- amorphous mixed oxide of indium, gallium and zinc in the atomic proportions 3:1:1, Zn atom (bonded to 5 O; 2.32 Å from the defect) at interstitial H (charge -1; as a hydroxyl; nearest metals Zn at 2.3 Å, In at 2.4 Å, In at 2.5 Å, In at 3.0 Å and In at 3.2 Å): r²SCAN (remark: not checked against measurements; a learned potential made the glass; it may ionize in a larger cell; metals trap two of the electrons, and in HSE06 such forms are almost never as stable as charge +1; without the cell's charged background, about 0.2 eV higher per unit of positive charge; with the core hole its sign may differ) initial-state Zn 1s core-level shift (CLS) from the mean Zn binding energy in the defect-free film -0.10 eV, initial-state zinc 1s core-electron binding energy minus that of the same atom without the defect -0.38 eV
- amorphous oxide of Ga and Zn in the atomic ratio 1:2, Zn atom (bonded to 4 O; to 5 O without the defect; 3.69 Å from the defect) at an O vacancy with one H 2.1 Å away (charge +1; as H on metal; the missing O was bonded to 3 Ga; the metals nearest to the vacant site are Ga at 1.9 Å, Ga at 2.2 Å, Ga at 2.4 Å, Zn at 2.6 Å and Zn at 2.7 Å): r²SCAN (remark: not checked against measurements; a learned potential made the glass; without the cell's charged background, about 0.2 eV higher per unit of positive charge; with the core hole its sign may differ) initial-state Zn 1s core-level shift (CLS) from the mean Zn binding energy in the defect-free film -0.19 eV, initial-state zinc 1s core-electron binding energy minus that of the same atom without the defect -0.07 eV
- amorphous oxide of In and Zn in the atomic ratio 1:5, Zn atom (neighbours O at 1.87, 1.92, 1.99 and 2.43 Å; nearest metal Zn at 2.60 Å; 2.4 Å from the defect) at interstitial H (charge +1; as a hydroxyl; nearest metals Zn at 2.4 Å, Zn at 2.4 Å, Zn at 2.5 Å, In at 2.7 Å and Zn at 2.7 Å): r²SCAN (remark: not checked against measurements; a learned potential made the glass; without the cell's charged background, about 0.2 eV higher per unit of positive charge; with the core hole its sign may differ) initial-state Zn 1s core-level shift (CLS) from the mean Zn binding energy in the defect-free film 0.45 eV, initial-state zinc 1s core-electron binding energy minus that of the same atom without the defect 0.85 eV
- amorphous mixed oxide of indium, gallium and zinc in the atomic proportions 1:4:1, Zn atom (bonded to 4 O; 2.70 Å from the defect) at interstitial H (charge -1; as a hydroxyl; nearest metals Zn at 2.7 Å, In at 2.7 Å, In at 3.1 Å, Zn at 3.2 Å and Ga at 3.3 Å): r²SCAN (remark: not checked against measurements; a learned potential made the glass; metals trap two of the electrons, and in HSE06 such forms are almost never as stable as charge +1; without the cell's charged background, about 0.2 eV higher per unit of positive charge; with the core hole its sign may differ) initial-state Zn 1s core-level shift (CLS) from the mean Zn binding energy in the defect-free film 0.09 eV, initial-state zinc 1s core-electron binding energy minus that of the same atom without the defect -0.04 eV
- amorphous In-Zn oxide (In:Zn = 1:3), Zn atom (bonded to 4 O; 3.27 Å from the defect) at an O vacancy holding two H (charge +2; as one H on metal and a hydroxyl; the missing O was bonded to 4 Zn; nearest metals Zn at 1.9 Å, Zn at 1.9 Å, Zn at 2.1 Å, Zn at 3.2 Å and Zn at 3.4 Å): r²SCAN (remark: not checked against measurements; a learned potential made the glass; without the cell's charged background, about 0.2 eV higher per unit of positive charge; with the core hole its sign may differ) initial-state Zn 1s core-level shift (CLS) from the mean Zn binding energy in the defect-free film -0.14 eV, initial-state zinc 1s core-electron binding energy minus that of the same atom without the defect 0.11 eV
- amorphous oxide of In and Zn in the atomic ratio 1:2, Zn atom (bonded to 3 O; to 4 O without the defect; 2.07 Å from the defect) at an O vacancy (charge +2; the missing O was bonded to 3 Zn; nearest metals Zn at 2.1 Å, Zn at 2.2 Å, Zn at 2.8 Å, Zn at 2.8 Å and Zn at 3.2 Å): r²SCAN (remark: not checked against measurements; a learned potential made the glass; without the cell's charged background, about 0.2 eV higher per unit of positive charge; with the core hole its sign may differ) initial-state Zn 1s core-level shift (CLS) from the mean Zn binding energy in the defect-free film 1.02 eV, initial-state zinc 1s core-electron binding energy minus that of the same atom without the defect 1.10 eV
- amorphous Ga-Zn oxide (Ga:Zn = 1:1), Zn atom (bonded to 4 O; 3.66 Å from the defect) at an O vacancy (charge +2; the missing O was bonded to 2 Ga and 2 Zn; nearest metals Ga at 1.8 Å, Ga at 2.0 Å, Zn at 2.1 Å, Zn at 2.6 Å and Zn at 3.4 Å): r²SCAN (remark: not checked against measurements; a learned potential made the glass; without the cell's charged background, about 0.2 eV higher per unit of positive charge; with the core hole its sign may differ) initial-state Zn 1s core-level shift (CLS) from the mean Zn binding energy in the defect-free film 0.27 eV, initial-state zinc 1s core-electron binding energy minus that of the same atom without the defect 0.15 eV
- amorphous mixed oxide of indium, gallium and zinc in the atomic proportions 2:3:1, Zn atom (bonded to 4 O; 3.43 Å from the defect) at interstitial H (charge -1; as a hydroxyl; nearest metals Ga at 2.3 Å, In at 2.7 Å, In at 2.8 Å, In at 3.1 Å and Ga at 3.2 Å): r²SCAN (remark: not checked against measurements; a learned potential made the glass; it may ionize in a larger cell; metals trap two of the electrons, and in HSE06 such forms are almost never as stable as charge +1; without the cell's charged background, about 0.2 eV higher per unit of positive charge; with the core hole its sign may differ) initial-state Zn 1s core-level shift (CLS) from the mean Zn binding energy in the defect-free film -0.01 eV, initial-state zinc 1s core-electron binding energy minus that of the same atom without the defect 0.00 eV
- amorphous oxide of Ga and Zn in the atomic ratio 1:5, Zn atom (bonded to 5 O; 3.41 Å from the defect) at an O vacancy holding two H (charge +2; as one H on metal and a hydroxyl; the missing O was bonded to 1 Ga and 3 Zn; nearest metals Ga at 1.7 Å, Zn at 2.1 Å, Zn at 2.1 Å, Zn at 2.3 Å and Zn at 3.4 Å): r²SCAN (remark: not checked against measurements; a learned potential made the glass; without the cell's charged background, about 0.2 eV higher per unit of positive charge; with the core hole its sign may differ) initial-state Zn 1s core-level shift (CLS) from the mean Zn binding energy in the defect-free film -0.46 eV, initial-state zinc 1s core-electron binding energy minus that of the same atom without the defect -0.02 eV
- amorphous oxide of In and Zn in the atomic ratio 2:1, Zn atom (bonded to 4 O; 3.58 Å from the defect) at an O vacancy with one H 2.5 Å away (charge -1; as H on metal; the missing O was bonded to 4 In; the metals nearest to the vacant site are In at 1.6 Å, In at 1.9 Å, In at 2.4 Å, In at 2.6 Å and Zn at 3.6 Å): r²SCAN (remark: not checked against measurements; a learned potential made the glass; it may ionize in a larger cell; metals trap two of the electrons, and in HSE06 such forms are almost never as stable as charge +1; without the cell's charged background, about 0.2 eV higher per unit of positive charge; with the core hole its sign may differ) initial-state Zn 1s core-level shift (CLS) from the mean Zn binding energy in the defect-free film -0.08 eV, initial-state zinc 1s core-electron binding energy minus that of the same atom without the defect 0.02 eV
- amorphous oxide of In and Zn in the atomic ratio 1:1, Zn atom (neighbours O at 1.95, 1.98, 2.00 and 2.07 Å; nearest metal Zn at 2.68 Å; 2.52 Å from the defect) at interstitial H (charge +1; as a hydroxyl; nearest metals Zn at 2.5 Å, Zn at 2.6 Å, Zn at 2.6 Å, In at 2.6 Å and In at 2.8 Å): r²SCAN (remark: not checked against measurements; a learned potential made the glass; without the cell's charged background, about 0.2 eV higher per unit of positive charge; with the core hole its sign may differ) initial-state Zn 1s core-level shift (CLS) from the mean Zn binding energy in the defect-free film 0.51 eV, initial-state zinc 1s core-electron binding energy minus that of the same atom without the defect 0.36 eV
- amorphous oxide of Ga and Zn in the atomic ratio 2:1, Zn atom (bonded to 4 O; 2.79 Å from the defect) at interstitial H (charge -1; as a hydroxyl; nearest metals Ga at 2.4 Å, Ga at 2.4 Å, Ga at 2.7 Å, Zn at 2.8 Å and Ga at 3.1 Å): r²SCAN (remark: not checked against measurements; a learned potential made the glass; metals trap two of the electrons; includes a lasting rearrangement of the glass; without the cell's charged background, about 0.2 eV higher per unit of positive charge; with the core hole its sign may differ) initial-state Zn 1s core-level shift (CLS) from the mean Zn binding energy in the defect-free film 0.07 eV, initial-state zinc 1s core-electron binding energy minus that of the same atom without the defect 0.46 eV
- a-InGaZnO4 (cooling rate 270 K/ps), Zn atom (bonded to 4 O; 3.58 Å from the defect) at an O vacancy with one H 2.7 Å away (charge -1; as H on metal; the missing O was bonded to 1 In, 1 Ga and 1 Zn; the metals nearest to the vacant site are In at 1.3 Å, Ga at 1.6 Å, Zn at 2.7 Å, In at 3.1 Å and Ga at 3.4 Å): r²SCAN (remark: not checked against measurements; a learned potential made the glass; metals trap two of the electrons, and in HSE06 such forms are almost never as stable as charge +1; without the cell's charged background, about 0.2 eV higher per unit of positive charge; with the core hole its sign may differ) initial-state Zn 1s core-level shift (CLS) from the mean Zn binding energy in the defect-free film -0.04 eV, initial-state zinc 1s core-electron binding energy minus that of the same atom without the defect -0.01 eV
- amorphous In-Ga-Zn oxide (In:Ga:Zn = 1:1:4), Zn atom (bonded to 4 O; 3.77 Å from the defect) at interstitial H (charge +1; as a hydroxyl; nearest metals Zn at 2.3 Å, Ga at 2.6 Å, Ga at 2.7 Å, In at 2.9 Å and Zn at 2.9 Å): r²SCAN (remark: not checked against measurements; a learned potential made the glass; without the cell's charged background, about 0.2 eV higher per unit of positive charge; with the core hole its sign may differ) initial-state Zn 1s core-level shift (CLS) from the mean Zn binding energy in the defect-free film -0.05 eV, initial-state zinc 1s core-electron binding energy minus that of the same atom without the defect 0.04 eV
- amorphous mixed oxide of indium, gallium and zinc in the atomic proportions 1:3:2, Zn atom (bonded to 4 O; 3.52 Å from the defect) at interstitial H (charge +1; as a hydroxyl; nearest metals Zn at 2.5 Å, Zn at 2.5 Å, In at 2.6 Å, In at 2.7 Å and In at 2.8 Å): r²SCAN (remark: not checked against measurements; a learned potential made the glass; without the cell's charged background, about 0.2 eV higher per unit of positive charge; with the core hole its sign may differ) initial-state Zn 1s core-level shift (CLS) from the mean Zn binding energy in the defect-free film 0.30 eV, initial-state zinc 1s core-electron binding energy minus that of the same atom without the defect 0.12 eV
- amorphous In-Ga-Zn oxide (In:Ga:Zn = 1:3:6), Zn atom (bonded to 4 O and 1 H; to 4 O without the defect; 1.80 Å from the defect) at an O vacancy with one H 2.5 Å away (charge -1; as H on metal; the missing O was bonded to 1 Ga and 2 Zn; the metals nearest to the vacant site are Zn at 1.3 Å, Ga at 1.7 Å, Ga at 2.8 Å, Zn at 2.9 Å and Zn at 3.4 Å): r²SCAN (remark: not checked against measurements; a learned potential made the glass; metals trap two of the electrons, and in HSE06 such forms are almost never as stable as charge +1; without the cell's charged background, about 0.2 eV higher per unit of positive charge; with the core hole its sign may differ) initial-state Zn 1s core-level shift (CLS) from the mean Zn binding energy in the defect-free film 0.00 eV, initial-state zinc 1s core-electron binding energy minus that of the same atom without the defect -0.22 eV
- amorphous mixed oxide of indium, gallium and zinc in the atomic proportions 5:1:6, Zn atom (bonded to 5 O; 2.81 Å from the defect) at an O vacancy with one H 2.7 Å away (charge -1; as H on metal; the missing O was bonded to 1 In and 3 Zn; the metals nearest to the vacant site are Zn at 1.6 Å, Zn at 1.8 Å, In at 2.0 Å, Zn at 2.2 Å and Zn at 3.1 Å): r²SCAN (remark: not checked against measurements; a learned potential made the glass; it may ionize in a larger cell; metals trap two of the electrons, and in HSE06 such forms are almost never as stable as charge +1; without the cell's charged background, about 0.2 eV higher per unit of positive charge; with the core hole its sign may differ) initial-state Zn 1s core-level shift (CLS) from the mean Zn binding energy in the defect-free film -0.25 eV, initial-state zinc 1s core-electron binding energy minus that of the same atom without the defect 0.06 eV
- amorphous In-Ga-Zn oxide (In:Ga:Zn = 2:1:1), Zn atom (bonded to 3 O; to 4 O without the defect; 2.45 Å from the defect) at an O vacancy with one H 2.6 Å away (charge -1; as H on metal; the missing O was bonded to 2 In and 2 Zn; the metals nearest to the vacant site are Zn at 1.6 Å, In at 1.9 Å, In at 2.1 Å, Zn at 2.5 Å and Zn at 3.5 Å): r²SCAN (remark: not checked against measurements; a learned potential made the glass; metals trap two of the electrons, and in HSE06 such forms are almost never as stable as charge +1; without the cell's charged background, about 0.2 eV higher per unit of positive charge; with the core hole its sign may differ) initial-state Zn 1s core-level shift (CLS) from the mean Zn binding energy in the defect-free film 1.14 eV, initial-state zinc 1s core-electron binding energy minus that of the same atom without the defect 0.95 eV
- amorphous mixed oxide of indium, gallium and zinc in the atomic proportions 2:1:3, Zn atom (bonded to 4 O; 2.48 Å from the defect) at interstitial H (charge +1; as a hydroxyl; nearest metals Zn at 2.3 Å, Zn at 2.5 Å, Zn at 2.5 Å, Zn at 2.6 Å and Ga at 2.8 Å): r²SCAN (remark: not checked against measurements; a learned potential made the glass; without the cell's charged background, about 0.2 eV higher per unit of positive charge; with the core hole its sign may differ) initial-state Zn 1s core-level shift (CLS) from the mean Zn binding energy in the defect-free film -0.11 eV, initial-state zinc 1s core-electron binding energy minus that of the same atom without the defect 0.25 eV
- amorphous oxide of In and Zn in the atomic ratio 5:1, Zn atom (bonded to 4 O; 2.57 Å from the defect) at interstitial H (charge -1; as a hydroxyl; nearest metals Zn at 2.6 Å, In at 2.6 Å, In at 2.7 Å, In at 2.8 Å and In at 2.8 Å): r²SCAN (remark: not checked against measurements; a learned potential made the glass; it may ionize in a larger cell; metals trap two of the electrons, and in HSE06 such forms are almost never as stable as charge +1; includes a lasting rearrangement of the glass; without the cell's charged background, about 0.2 eV higher per unit of positive charge; with the core hole its sign may differ) initial-state Zn 1s core-level shift (CLS) from the mean Zn binding energy in the defect-free film -0.04 eV, initial-state zinc 1s core-electron binding energy minus that of the same atom without the defect 0.24 eV